Compound  Symmetry  Case  Functional  Remark  Result
SiC2N4  Pn-3m, no. 224  -  G0W0+BSE  doubtful: the result may have an error that comes from the set-up or the analysis  median energy of the optical transitions 7.453 eV
Zr2CoNiSi2  C2/m  +1.5% uniaxial strain along [100]  r2SCAN  -  calculated band gap 0.00 eV
Mg2GaSbN4  Pmn21, no. 31  -  PET-MAD-S 1.6 (machine-learned potential)  -  shear modulus (Hill average) 74.89 GPa; Young's modulus (Hill average) 189.8 GPa; Poisson's ratio (Hill average) 0.267; longitudinal speed of sound in a polycrystal 7.041 km/s; transverse speed of sound in a polycrystal 3.970 km/s; elastic Debye temperature 560.1 K
La2CuP2O  C2/m, no. 12  -0.5% (001) biaxial strain  SOGGA  -  density of states within about 0.4 eV of the Fermi level 0.157 states/eV per atom
C5H3Br2N  Fmm2  -  HSE06+D3(BJ)  without LO-TO splitting  highest zone-center phonon 3247 cm⁻¹
Tl2LiMnH6  P-3m1, no. 164  -  HSE12s  -  magnetic moment 0.20 μB per atom
CsRbMnCl4Br2  I-4m2, no. 119  -  PET-OMat-S (machine-learned potential)  -  elastic constant C44 4.89 GPa; Poisson's ratio (Hill average) 0.290; longitudinal speed of sound in a polycrystal 2.178 km/s; transverse speed of sound in a polycrystal 1.184 km/s; elastic Debye temperature 123.5 K
ordered Ba0.5Ca0.5TiO3  Amm2, no. 38  -  SevenNet-l3i5 (machine-learned potential)  -  formation energy -3.09 eV per atom